Calculated properties

[transition-state theory on HSE06-D3(BJ)//r2SCAN+rVV10] amorphous HfO2 with 6.7 OH per nm², tetrakis(dimethylamido)hafnium adsorbed on a full inhibitor layer of pivalic acid (bound by tBuCOOH + OH* → C5H9O2* + H2O; 3.3 per nm²), less one molecule per cell,, 1.19 nm² cell (remark: not checked against measurements; one patch of a glass that a learned potential made; with estimated vibrations): Arrhenius activation energy of molecular desorption (250 °C) = 1.02 eV, log10 of the rate constant of molecular desorption in s⁻¹ (150 °C) = 6.9, log10 of the rate constant of molecular desorption in s⁻¹ (250 °C) = 9.2, log10 of the rate constant of molecular desorption in s⁻¹ (350 °C) = 10.8
[r2SCAN+rVV10//rev-vdW-DF2] decomposition of surface-bound CCHCHCHCC to surface-bound CHCHCHC and C2 on aluminum-terminated Al₃Ti(110) (remark: the same calculation in rev-vdW-DF2 missed its lab check; the barrier may be too low, as DFT didn't follow the whole path): activation barrier from the adsorbed reactant = 1.03 eV
[transition-state theory on rev-vdW-DF2//r2SCAN+rVV10 (no better than guessing on published processes)] bare W(110) versus amorphous SiO2 with 4.1 OH per nm², initial uptake of (cyclopentadienyl)tris(dimethylamido)hafnium after the inhibitor bis(dimethylamino)dimethylsilane (100 Pa; a full layer wherever it stays), precursor at 10 Pa (remark: this method missed its lab check on sticking probabilities; first steps on ideal surfaces, not a film's selectivity; one patch of a glass that a learned potential made; the slab has a lower form; this approach missed its lab check on selectivity; uptake on SiO2 is rough; uptake on W(110) is rough): log10 of the uptake rate on W(110) over that on SiO2 (150 °C) = -8.9, log10 of the uptake rate on W(110) over that on SiO2 (250 °C) = -7.5
[rev-vdW-DF2] adsorbed CH₃CH₂CH₃ on Mo(111): zero-point energy change on adsorption = 0 eV, net Bader charge on the adsorbate = -0.05 e, work function change on adsorption (one adsorbate per 1.2 nm²) = -0.39 eV, highest harmonic wavenumber of the adsorbate = 3005 cm-1